First-principles data

Ba2Ag4BiAs3 (P-4m2), neutral silver vacancy (V_Ag) (site 1 of 3), 30-site supercell
functional: r2SCAN
density of states within about 0.4 eV of the Fermi level: 0.343 states/eV per atom

Ti2Ga5 (P4/mbm), neutral titanium-on-gallium antisite (Ti_Ga) (site 1 of 2), 42-site supercell
functional: r2SCAN
density of states within about 0.4 eV of the Fermi level: 0.550 states/eV per atom

delta-Pd2Al3, germanium incorporated on the aluminum sublattice (Ge_Al) (11-fold site), 1-in-27 replacement
functional: rev-vdW-DF2
density of states within about 0.4 eV of the Fermi level: 0.238 states/eV per atom

LaPtGe3 (P2/m), Al substituting for Ge (site 2 of 3), 16.7% Al
functional: WC
density of states within about 0.4 eV of the Fermi level: 0.412 states/eV per atom

Pd2AgCuIn (R3m), neutral silver-on-indium antisite (Ag_In), 35-site supercell
functional: HSE06
density of states within about 0.4 eV of the Fermi level: 0.345 states/eV per atom

Zr7TaC4N4 (Pm), neutral nitrogen vacancy (V_N) (site 3 of 4), 32-site supercell
functional: HSE06
density of states within about 0.4 eV of the Fermi level: 0.251 states/eV per atom

Pt4AuSn (P21/m), aluminum incorporated on the platinum sublattice (Al_Pt) (next to 1 Au, 10 Pt and 1 Sn), 1-in-16 replacement
functional: r2SCAN
density of states within about 0.4 eV of the Fermi level: 0.427 states/eV per atom

VSi2 (I4/mmm), Pb substituting for Si, 1 in 18
functional: vdW-DF3-opt2
density of states within about 0.4 eV of the Fermi level: 0.454 states/eV per atom

Nb4Ir5 (I4/mmm)
functional: LDA
density of states within about 0.4 eV of the Fermi level: 0.743 states/eV per atom

Hf2Ta3Sb4 (Cm)
functional: MS1
density of states within about 0.4 eV of the Fermi level: 0.579 states/eV per atom

La2PtAl (R3m), tin incorporated on the aluminum sublattice (Sn_Al), 1-in-8 replacement
functional: r2SCAN+SOC
density of states within about 0.4 eV of the Fermi level: 0.696 states/eV per atom

Sc3TlB (Pm-3m), neutral thallium-on-scandium antisite (Tl_Sc), 35-site supercell
functional: PBEsol
density of states within about 0.4 eV of the Fermi level: 0.773 states/eV per atom

Pd14ZnAs (Amm2), Cu substituting for Pd (site 1 of 7), 1 in 28
functional: PBEsol
density of states within about 0.4 eV of the Fermi level: 1.127 states/eV per atom

Ta4CrMo5C4N6 (Cm), middle pair
functional: r2SCAN
density of states within about 0.4 eV of the Fermi level: 0.176 states/eV per atom
spin polarisation near the Fermi level: 17.31 %
net spin moment of the cell: 1.592 μB
largest spin moment on one atom: 2.197 μB

Ba6Mg6In4GaGe (P-62m)
functional: PBEsol
density of states within about 0.4 eV of the Fermi level: 0.736 states/eV per atom
highest zone-centre vibration of the computed cell: 209.8 cm⁻¹
energy of mixing from Ba3Mg3In2Ga and Ba3Mg3In2Ge in the P-62m structure: -1.046 meV/atom

Sn7Ge3Si4 (Cm), bismuth incorporated on the tin sublattice (Bi_Sn) (site 3 of 7), 1-in-21 replacement
functional: PBEsol
density of states within about 0.4 eV of the Fermi level: 0.249 states/eV per atom

L21 Co2FeSi, bismuth incorporated on the iron sublattice (Bi_Fe), Bi doping level: 12.5%
functional: r2SCAN
density of states within about 0.4 eV of the Fermi level: 0.403 states/eV per atom
spin polarisation near the Fermi level: -27.95 %
net spin moment of the cell: 44.98 μB
largest spin moment on one atom: 3.128 μB

Mg2Au4Sn (C2/m), neutral gold vacancy (V_Au) (next to 8 Au and 6 Mg), 42-site supercell
functional: HSE06
density of states within about 0.4 eV of the Fermi level: 0.256 states/eV per atom

In4Se3S2 (C2/m), Ge substituting for In (next to 3 S and 3 Se), 1 in 12
functional: HSEsol
density of states within about 0.4 eV of the Fermi level: 0.180 states/eV per atom

Ca2Ru3O8 (P1)
functional: PBEsol
remark: doubtful: the moment doesn't fit the electron count, so bands are partly filled on this k-mesh
density of states within about 0.4 eV of the Fermi level: 0.504 states/eV per atom
spin polarisation near the Fermi level: 0.17 %
largest spin moment on one atom: 0.808 μB

SrNi2Si2 (I4/mmm), neutral silicon-on-nickel antisite (Si_Ni), 25-site supercell
functional: HSE06
density of states within about 0.4 eV of the Fermi level: 0.362 states/eV per atom

ZrAuCu (P-6m2)
functional: LDA
density of states within about 0.4 eV of the Fermi level: 0.630 states/eV per atom

Ti2WMoTe8 (Pmm2), neutral Te vacancy (next to 1 Mo and 2 Ti), 24-atom cell
functional: rVV10
density of states within about 0.4 eV of the Fermi level: 0.621 states/eV per atom

Yb2InGe2 (P4/mbm)
functional: PBEsol
remark: doubtful: two programs disagree under PBEsol
density of states within about 0.4 eV of the Fermi level: 4.496 states/eV per atom